Computed values

Within r2SCAN+rVV10, Pnma Co2Si(100) on C2/c SrSiO3(11-1) (remark: this method failed a lab check: work of separation) is found to have a work of separation W<sub>sep</sub> of 1.12 J/m².
Within r2SCAN+rVV10, a rhombohedral InSe(0001)/rhombohedral KNdTe<sub>2</sub>(10-11) stack, fit 2 is found to have a work of separation W<sub>sep</sub> of 0.202 J/m², a d<sub>min</sub> (film–substrate) of 3.28 Å and an interfacial dipole energy of 0.456 eV.
Within r2SCAN+rVV10, cubic Rb2PtCl6(111)/InSe(0001) (P6_3/mmc) is found to have a work of separation W<sub>sep</sub> of 0.223 J/m², a d<sub>min</sub> (film–substrate) of 3.45 Å and an interfacial dipole energy of -0.212 eV.
Within r2SCAN+rVV10, an antiperovskite K<sub>3</sub>OI(100)/cubic SrO(100) stack is found to have a work of separation W<sub>sep</sub> of 0.900 J/m², a d<sub>min</sub> (film–substrate) of 2.51 Å and an interfacial dipole energy of -0.679 eV.
Within r2SCAN+rVV10, an ε-Cu<sub>15</sub>Si<sub>4</sub>(100)/cubic SrZrO<sub>3</sub>(100) stack (remark: this method failed a lab check: work of separation) is found to have a work of separation W<sub>sep</sub> of 1.54 J/m².
a bcc Na(100)/cubic ThN(100) stack was studied in r2SCAN+rVV10, where its work of separation W<sub>sep</sub> equals 0.650 J/m², its d<sub>min</sub> (film–substrate) equals 2.57 Å and its Φ(Na) − Φ(ThN) equals 0.370 eV.
a cubic ZrRu(110)/orthorhombic Hf<sub>3</sub>AlN(010) stack was studied in r2SCAN+rVV10, where its work of separation W<sub>sep</sub> equals 4.59 J/m², its d<sub>min</sub> (film–substrate) equals 2.85 Å and its Φ(ZrRu) − Φ(Hf<sub>3</sub>AlN) equals 0.0521 eV.
Within r2SCAN+rVV10, a body-centered tetragonal In(101)/hexagonal Sr(0001) stack is found to have a work of separation W<sub>sep</sub> of 1.48 J/m², a d<sub>min</sub> (film–substrate) of 3.30 Å and a Φ(In) − Φ(Sr) of 1.22 eV.
Within r2SCAN+rVV10, an AlB2-type YSi<sub>2</sub>(10-10)/cubic TiC(100) stack is found to have a work of separation W<sub>sep</sub> of 2.05 J/m², a d<sub>min</sub> (film–substrate) of 1.83 Å and a Φ(YSi<sub>2</sub>) − Φ(TiC) of 0.0804 eV.
Within r2SCAN+rVV10, a cubic CoGa(110)/L10 MnPt(110) stack is found to have a work of separation W<sub>sep</sub> of 3.70 J/m², a d<sub>min</sub> (film–substrate) of 2.43 Å and a Φ(CoGa) − Φ(MnPt) of 0.418 eV.
Within r2SCAN+rVV10, a fluorite CaF<sub>2</sub>(110)/tetragonal SnO<sub>2</sub>(110) stack, fit 2 is found to have a work of separation W<sub>sep</sub> of 1.06 J/m², a d<sub>min</sub> (film–substrate) of 2.02 Å and an interfacial dipole energy of -2.14 eV.
P2/c InTaO4(110) on I-42d ZnGeP2(110) was studied in r2SCAN+rVV10, where its work of separation W<sub>sep</sub> equals 1.41 J/m², its d<sub>min</sub> (film–substrate) equals 1.85 Å and its interfacial dipole energy equals -0.279 eV.